Simulation summary

[DFT-HSE06] MoNi6Al (No. 123): density of states within about 0.2 eV of the Fermi level = 0.569 states/eV per atom
[r2SCAN+SOC] SrPd2Sn2 (No. 139): density of states within about 0.2 eV of the Fermi level = 0.514 states/eV per atom
[DFT-PBEsol] Zr2Nb2CN (No. 10): density of states within about 0.2 eV of the Fermi level = 0.429 states/eV per atom, shear modulus (Hill average) = 93.77 GPa, Young's modulus (Hill average) = 242.1 GPa, Drude plasma energy (mean over directions) = 3.341 eV, resistivity times mean free path, ρλ (mean over directions) = 19.24 10⁻¹⁶ Ω m², Poisson's ratio (Hill average) = 0.291
[DFT (LDA)] MgCrBr6 (No. 148): density of states within about 0.2 eV of the Fermi level = 0.505 states/eV per atom, spin polarisation near the Fermi level = 92.14 %, largest spin moment on one atom = 2.328 μB
[r2SCAN+SOC] Ti6IrBi (No. 200): density of states within about 0.2 eV of the Fermi level = 0.976 states/eV per atom
[PBEsol+SOC] TiCoIrAl (No. 47): density of states within about 0.2 eV of the Fermi level = 0.575 states/eV per atom, largest spin moment on one atom = 0.806 μB, largest orbital moment on one atom, in size = 0.012 μB
[PBEsol+D3(BJ)] BaGa2 (No. 227): density of states within about 0.2 eV of the Fermi level = 0.550 states/eV per atom
[optB88-vdW] HfTiSe2Te2 (No. 10): density of states within about 0.2 eV of the Fermi level = 0.286 states/eV per atom, shear modulus (Hill average) = 18.47 GPa, Young's modulus (Hill average) = 46.15 GPa, Poisson's ratio (Hill average) = 0.249
[GFN1-xTB (tight binding)] Ge6SiC (P3m1), +1.5% biaxial strain in the (0001) plane, other dimensions held: density of states within about 0.2 eV of the Fermi level = 0.140 states/eV per atom, energy relative to the unstrained cell = 6.400 meV/atom, mean in-plane stress, positive in tension = 3.036 GPa
[HSE12] Ta4Pd5Pt (No. 65): density of states within about 0.2 eV of the Fermi level = 0.447 states/eV per atom
[DFT-r2SCAN] chromium diarsenide (No. 12), +4.5% uniaxial strain along [001], other dimensions held: density of states within about 0.2 eV of the Fermi level = 0.315 states/eV per atom, energy relative to the unstrained cell = 22.40 meV/atom, uniaxial stress, positive in tension = 10.14 GPa
[DFT-r2SCAN] D022 zirconium trialuminide (No. 139): density of states within about 0.2 eV of the Fermi level = 0.320 states/eV per atom, mean Fermi velocity = 6.401 10⁵ m/s